Formula  Method  Remark  Result  measured
monolayer phosphorene on Zn(0001)  r²SCAN+rVV10 with HSE06 band edges  this method failed a lab check: a barrier's change between two contacts, against spectra  electron Schottky barrier 0.324 eV; hole Schottky barrier 1.19 eV  -
Fm-3m Au(110)/P21/c Ba3P14(10-1) stack, lattice match 3  r²SCAN+rVV10 with HSE06 band edges  this method failed a lab check: a barrier's change between two metals on one substrate  electron Schottky barrier 1.18 eV; hole Schottky barrier 1.26 eV  -
Fd-3m HfW2(100)/Pmc21 AlInN2(010) [wurtzite (10-10)] stack  r²SCAN+rVV10 with HSE06 band edges  this method failed a lab check: a barrier's change between two metals on one substrate  electron Schottky barrier 0.411 eV; hole Schottky barrier 2.10 eV  -
I4/mmm TiAl3(101)/Fm-3m HfO2(111) stack, lattice match 2  r²SCAN+rVV10 with HSE06 band edges  this method failed a lab check: a barrier's change between two metals on one substrate  electron Schottky barrier 1.09 eV; hole Schottky barrier 4.34 eV  -
Cd/Ge(111) interface  r²SCAN with HSE06 band edges  -  electron Schottky barrier 0.660 eV; hole Schottky barrier -0.00759 eV  -
Pm-3m TbMg(111) on Fm-3m HfO2(111), fit 2  r²SCAN+rVV10 with HSE06 band edges  this method failed a lab check: a barrier's change between two metals on one substrate; 4f levels left out  electron Schottky barrier 0.781 eV; hole Schottky barrier 4.65 eV  -
Tm/CdZnTe2(001) interface  r²SCAN with HSE06 band edges  this method failed a lab check: a barrier's change between two contacts on one III–V crystal; this method failed a lab check: a barrier's change between two nitrides or other such compounds on Si or Ge; 4f levels left out  electron Schottky barrier 0.0403 eV; hole Schottky barrier 1.44 eV  -
Pnma TiSi(001) on C2/c Lu2SiO5(20-1)  r²SCAN+rVV10 with HSE06 band edges  this method failed a lab check: a barrier's change between two metals on one substrate  electron Schottky barrier 2.04 eV; hole Schottky barrier 4.48 eV  -
NiGe/BAs(001) interface  r²SCAN with HSE06 band edges  this method failed a lab check: a barrier's change between two contacts on one III–V crystal; this method failed a lab check: a barrier's change between two nitrides or other such compounds on Si or Ge  electron Schottky barrier 1.41 eV; hole Schottky barrier 0.348 eV  -
Fm-3m Rh(100)/F-43m InP(100) stack  r²SCAN+rVV10 with HSE06 band edges  this method failed a lab check: a barrier's change between two metals on one substrate  electron Schottky barrier 0.322 eV; hole Schottky barrier 1.06 eV  Rh on InP: Schottky barrier for holes = 0.31 eV ((100) face, p-type, in air)
monolayer ZrS3 on Pt(111)  r²SCAN+rVV10 with HSE06 band edges  this method failed a lab check: a barrier's change between two contacts, against spectra  electron Schottky barrier 0.219 eV; hole Schottky barrier 1.80 eV  -
PtTe/single-layer MoS2  r²SCAN+rVV10 with HSE06 band edges  this method failed a lab check: a barrier's change between two contacts, against spectra  electron Schottky barrier 0.744 eV; hole Schottky barrier 1.33 eV  -
P6/mmm ScB2(10-11)/P3121 GeO2(10-11) stack  r²SCAN+rVV10 with HSE06 band edges  this method failed a lab check: a barrier's change between two metals on one substrate  electron Schottky barrier 0.256 eV; hole Schottky barrier 5.18 eV  -
P63/mmc Hf2S(10-10)/Pmn21 Te2SO7(010) stack  r²SCAN+rVV10 with HSE06 band edges  this method failed a lab check: a barrier's change between two metals on one substrate  electron Schottky barrier 2.44 eV; hole Schottky barrier 2.39 eV  -
Pnma PtSi(100)/Pm-3m BaZrO3(100) stack, lattice match 2  r²SCAN+rVV10 with HSE06 band edges  this method failed a lab check: a barrier's change between two metals on one substrate  electron Schottky barrier 0.794 eV; hole Schottky barrier 3.89 eV  -
Fm-3m Cu(100)/R-3c InBO3(10-14) stack  r²SCAN+rVV10 with HSE06 band edges  this method failed a lab check: a barrier's change between two metals on one substrate  electron Schottky barrier 1.40 eV; hole Schottky barrier 3.36 eV  -
Pm-3m NbRh3(100)/I-42d CuAlTe2(001) stack  r²SCAN+rVV10 with HSE06 band edges  this method failed a lab check: a barrier's change between two metals on one substrate  electron Schottky barrier 1.76 eV; hole Schottky barrier 0.355 eV  -
Fm-3m Al(100)/4H SiC(10-10) stack  r²SCAN+rVV10 with HSE06 band edges  this method failed a lab check: a barrier's change between two metals on one substrate  electron Schottky barrier 1.62 eV; hole Schottky barrier 1.52 eV  -
Ccce AuSn4(110)/P42/ncm AuBr(001) stack, lattice match 2  r²SCAN+rVV10 with HSE06 band edges  this method failed a lab check: a barrier's change between two metals on one substrate  electron Schottky barrier 0.993 eV; hole Schottky barrier 1.51 eV  -
Ag(111) on LiNbO3(11−20) (lithium niobate structure)  r²SCAN+rVV10 with HSE06 band edges  -  electron Schottky barrier 0.828 eV  -
In(101) in contact with Nb2O5(100) (B-type pentoxide structure)  r²SCAN+rVV10 with HSE06 band edges  -  electron Schottky barrier 0.335 eV  -
Cmcm LaRh(001)/I4/mmm Ba2ZrO4(001) stack  r²SCAN+rVV10 with HSE06 band edges  this method failed a lab check: a barrier's change between two metals on one substrate  electron Schottky barrier 0.708 eV; hole Schottky barrier 3.90 eV  -
Fm-3m Ag(100)/R-3m NaErS2(10-14) stack, lattice match 2  r²SCAN+rVV10 with HSE06 band edges  this method failed a lab check: a barrier's change between two metals on one substrate; 4f levels left out  electron Schottky barrier 0.795 eV; hole Schottky barrier 2.34 eV  -
Fm-3m LaMg3(110) on F-43m BeSe(110)  r²SCAN+rVV10 with HSE06 band edges  this method failed a lab check: a barrier's change between two metals on one substrate  electron Schottky barrier 0.998 eV; hole Schottky barrier 2.34 eV  -